{"compound": "monoclinic Ba₈PtN₂", "space_group": "C2/c", "method": "r2SCAN+rVV10", "magnetic moment [μB per atom]": 0.06}
{"compound": "monoclinic Tl₅I₂Cl₃", "space_group": "C2/m", "method": "HSE06 hybrid DFT", "computed least direct gap [eV]": 2.71, "computed band gap with spin-orbit coupling [eV]": 2.44, "computed least direct gap with spin-orbit coupling [eV]": 2.45}
{"compound": "cubic Li₂PtSb", "space_group": "F4̄3m", "method": "r2SCAN meta-GGA", "wavelength (dip in reflectance) [nm]": 560, "reflectance (dip in reflectance) [%]": 10}
{"compound": "Cu2RhTeO6", "space_group": "P-1", "method": "r2SCAN+U", "nearest neighbours (Te–O) [Å]": 1.87, "nearest neighbours (Cu–O) [Å]": 1.88, "nearest neighbours (Rh–O) [Å]": 1.98}
{"compound": "orthorhombic Cs₂MnP₂O₇", "space_group": "Pnma", "method": "r2SCAN+U", "magnetic moment [μB per atom]": 0.00}
{"compound": "La12Rh6Sn", "space_group": "Im-3", "method": "r2SCAN meta-GGA", "electrons per atom (filled shells, Sn 5s)": 1.5, "band centre from the Fermi level (filled shells, Sn 5s) [eV]": -6.95, "electrons per atom (filled shells, Sn 5p)": 3.1, "band centre from the Fermi level (filled shells, Sn 5p) [eV]": -1.56}
{"compound": "monoclinic Bi₃Te₄O₁₀Cl₅", "space_group": "C2/m", "method": "r2SCAN+rVV10", "elastic constant (C46) [GPa]": -10.1}
{"compound": "hexagonal Fr₂GdF₆", "space_group": "P6̄2m", "method": "r2SCAN meta-GGA", "states at the Fermi level [per eV per atom]": 1.04}
{"compound": "Sc2Ga8Al", "space_group": "P4/mmm", "method": "r2SCAN meta-GGA", "mean Bader basin volume (Sc) [Å³]": 11.3, "mean Bader basin volume (Ga) [Å³]": 19.9, "mean Bader basin volume (Al) [Å³]": 11.2}
{"compound": "Ti4InC", "space_group": "Cmcm", "method": "r2SCAN meta-GGA", "field gradient Vzz (In) [×10²¹ V/m²]": -2.96, "field gradient's asymmetry (In)": 0.10, "quadrupole coupling size (In) [MHz]": 55.3, "highest NQR line (In) [MHz]": 9.21, "field gradient Vzz (C) [×10²¹ V/m²]": 0.65, "field gradient's asymmetry (C)": 0.06}
{"compound": "hexagonal Zr₃Ni₂PdZn₃", "space_group": "P6̄2m", "method": "r2SCAN meta-GGA", "field gradient Vzz (Zr) [×10²¹ V/m²]": -2.46, "field gradient's asymmetry (Zr)": 0.55, "quadrupole coupling size (Zr) [MHz]": 10.5, "highest NQR line (Zr) [MHz]": 2.99, "field gradient Vzz (Ni) [×10²¹ V/m²]": 6.53, "field gradient's asymmetry (Ni)": 0.00}
{"compound": "rhombohedral Sc₄RhPd₂Zn", "space_group": "R3̄m", "method": "r2SCAN meta-GGA", "electrons per atom (filled shells, Zn 3d)": 9.9, "band centre from the Fermi level (filled shells, Zn 3d) [eV]": -7.44}
{"compound": "Sc4RuIn3", "space_group": "P4/mmm", "method": "r2SCAN meta-GGA", "field gradient Vzz (Ru) [×10²¹ V/m²]": 6.57, "field gradient's asymmetry (Ru)": 0.00, "quadrupole coupling size (Ru) [MHz]": 73.1, "highest NQR line (Ru) [MHz]": 21.9}
{"compound": "hexagonal Zr₂MnAl₃", "space_group": "P6₃/mmc", "method": "r2SCAN meta-GGA", "magnetic moment [μB per atom]": 0.00}
{"compound": "tetragonal La₂IrIn", "space_group": "P4/mmm", "method": "r2SCAN meta-GGA", "interband ε2 (0.5 eV)": 55, "interband ε2 (0.75 eV)": 43, "interband ε2 (1 eV)": 42, "interband ε2 (1.25 eV)": 33, "interband ε2 (1.5 eV)": 27, "interband ε2 (2 eV)": 14}
{"compound": "orthorhombic FeNi₅Pt₆", "space_group": "Cmmm", "method": "r2SCAN meta-GGA", "resistivity times mean free path along worst axis [×10⁻¹⁶ Ω m²]": 9.76, "spin polarisation of current [%]": 48}
{"compound": "Na2LaTcN4", "space_group": "Pmn21", "method": "r2SCAN shifted to the HSE06 gap", "onset of direct absorption at 1 per μm [eV]": 3.09, "computed onset above band gap [eV]": 0.05, "onset of direct absorption at 10 per μm [eV]": 3.17, "direct absorption at 589 nm [per μm]": 0.00, "efficiency of an ideal solar cell 0.5 μm thick by direct absorption [%]": 3.5}
{"compound": "tetragonal MgRu₄Sn₃", "space_group": "I4/mmm", "method": "r2SCAN meta-GGA", "unscreened plasma energy of free electrons [eV]": 5.61, "least unscreened plasma energy over polarisations [eV]": 5.45, "lowest plasmon [eV]": 19.08, "sunlight absorbed by an opaque piece [%]": 48, "daylight through a 10 nm film [%]": 26, "width of hyperbolic range [eV]": 0.00}
{"compound": "triclinic C₂₄H₂₄N₆O₈S₂Zn", "space_group": "P1̄", "method": "r2SCAN+rVV10 shifted to the HSE06 gap", "refractive index at 589 nm (perpendicular to the ac plane)": 1.64, "refractive index at 589 nm (at 22° from a)": 1.90, "refractive index at 589 nm (at 32° from c)": 2.65}
{"compound": "arsenolite (As4O6)", "space_group": "Fd-3m", "experiment": "band gap = 4.0 eV (senarmontite type)", "method": "r2SCAN+rVV10", "computed least direct gap [eV]": 4.58}
{"compound": "tetragonal Sr₂MgAg₇", "space_group": "P4̄m2", "method": "r2SCAN meta-GGA", "permittivity at 633 nm (ε1)": -14, "permittivity at 633 nm (ε2)": 8.2}
{"compound": "orthorhombic ScPtIn₄", "space_group": "Cmcm", "method": "r2SCAN meta-GGA", "absorption of a small sphere in water (400 to 700 nm) [μm²/μm³]": 11, "absorption of a small sphere in water (700 to 1350 nm) [μm²/μm³]": 3.9}
{"compound": "VNi3Pt", "space_group": "Cm", "method": "r2SCAN meta-GGA", "states at Fermi level with spin-orbit coupling [per eV per atom]": 1.13, "cohesive energy with spin-orbit coupling [eV/atom]": 4.95}
{"compound": "orthorhombic Sr₄InSi₃", "space_group": "Pmm2", "method": "r2SCAN meta-GGA", "permittivity at 633 nm (ε1)": 9.2, "permittivity at 633 nm (ε2)": 11}